compound, space group, system, theory, calculated band gap [eV]
GeSc5Te4, "I4/m, no. 87", "(110) surface plane, 12.9 Å film", HSE12s+SOC, 0.00